Simulation summary

a-In–Ga–Zn–O with cation ratio In:Ga:Zn = 1:1:2, O atom (bonded to 2 In and 1 Ga at 1.81 to 2.13 Å), no defects, quench #7
functional: HSE06 on r2SCAN geometries
remark: such values missed their lab check; a learned potential made the glass
C_Q (e²qQ/h) of ¹⁷O: 4.60 MHz

amorphous gallium-zinc oxide (1:2 Ga:Zn), O atom (bonded to 3 Zn; 2.99 Å from the defect) at interstitial H (charge +1; as a hydroxyl; nearest metals Zn at 2.3 Å, Zn at 2.4 Å, Ga at 2.6 Å, Zn at 2.7 Å and Zn at 3.1 Å)
functional: LAK on r2SCAN geometries
remark: such values missed their lab check; a learned potential made the glass; includes a lasting rearrangement of the glass; the sign means little, as η is near 1
C_Q (e²qQ/h) of ¹⁷O: 4.42 MHz

a-In–Ga–Zn–O with cation ratio In:Ga:Zn = 3:2:1, O atom (bonded to 2 In and 2 Ga; 3.73 Å from the defect) at an O vacancy holding one H (charge +1; as H on metal; the missing O was bonded to 2 In, 1 Ga and 1 Zn; nearest metals In at 2.0 Å, In at 2.1 Å, Ga at 2.7 Å, Zn at 2.9 Å and Zn at 3.0 Å)
functional: HSE06 on r2SCAN geometries
remark: such values missed their lab check; a learned potential made the glass
C_Q (e²qQ/h) of ¹⁷O: 2.26 MHz

amorphous gallium-zinc oxide (5:1 Ga:Zn), O atom (bonded to 3 Ga; 3.18 Å from the defect) at an O vacancy (charge +2; the missing O was bonded to 3 Ga; nearest metals Ga at 1.8 Å, Ga at 2.4 Å, Ga at 2.6 Å, Ga at 2.9 Å and Ga at 3.3 Å)
functional: HSE06 on r2SCAN geometries
remark: such values missed their lab check; a learned potential made the glass; includes a lasting rearrangement of the glass
C_Q (e²qQ/h) of ¹⁷O: 6.03 MHz

a-In–Ga–Zn–O with cation ratio In:Ga:Zn = 5:1:6, O atom (neighbours Zn at 2.01 Å (which has 4 O), In at 2.09 Å (4 O), In at 2.24 Å (5 O), In at 2.28 Å (6 O); 2.61 Å from the defect) at an O vacancy (charge 0; the missing O was bonded to 3 In and 1 Zn; nearest metals Zn at 1.6 Å, In at 2.1 Å, In at 2.3 Å, In at 2.8 Å and In at 2.9 Å)
functional: LAK on r2SCAN geometries
remark: such values missed their lab check; a learned potential made the glass
C_Q (e²qQ/h) of ¹⁷O: 2.81 MHz
EFG tensor asymmetry: 0.87

amorphous gallium-zinc oxide (2:1 Ga:Zn), O atom (bonded to 2 Ga and 1 Zn; 2.62 Å from the defect) at interstitial H (charge -1; as H on metal; nearest metals Zn at 1.7 Å, Ga at 1.7 Å, Ga at 3.2 Å, Ga at 3.3 Å and Ga at 3.4 Å)
functional: DFT-r2SCAN
remark: such values missed their lab check; a learned potential made the glass; usually not the lowest form at this charge; includes a lasting rearrangement of the glass
C_Q (e²qQ/h) of ¹⁷O: 5.59 MHz
EFG tensor asymmetry: 0.37

amorphous In-Ga oxide (In:Ga = 2:1), O atom (bonded to 3 In and 1 Ga; 3.21 Å from the defect) at interstitial H (charge -1; as H on metal; nearest metals In at 1.8 Å, In at 1.8 Å, Ga at 3.0 Å, Ga at 3.1 Å and In at 3.3 Å)
functional: HSE06 on r2SCAN geometries
remark: such values missed their lab check; a learned potential made the glass; usually not the lowest form at this charge; the sign means little, as η is near 1
C_Q (e²qQ/h) of ¹⁷O: 2.62 MHz

amorphous indium-gallium oxide (1:1 In:Ga), O atom (bonded to 3 In at 2.03 to 2.12 Å), no defects, quench #5
functional: HSE06 on r2SCAN geometries
remark: such values missed their lab check; a learned potential made the glass
C_Q (e²qQ/h) of ¹⁷O: 5.84 MHz